First-principles data

| Crystal | Symmetry | System | Functional | Remark | Surface energy [J/m²] | observed |
|---|---|---|---|---|---|---|
| indium(III) antimonide | - | (110) face, 4.6 Å film | PET-OMAD-S (machine-learned potential) | - | 0.38 | - |
| rock salt cesium chloride | Fm3̄m | (110) face, 12.2 Å film | PBE | doubtful: it includes the strain energy of another functional's geometry | 0.18 | - |
| bcc tantalum metal | - | (110) face, 9.3 Å film | LDA (VWN) | doubtful: it includes the strain energy of another functional's geometry | 2.64 | Ta (bcc, Im-3m): mean surface energy = 2.8 J/m² |
| ordered Ga₀.₂₅Al₀.₇₅Sb | R3m | (112̄0) face, 10.9 Å film | BLYP+D3 | doubtful: it includes the strain energy of another functional's geometry | 0.72 | - |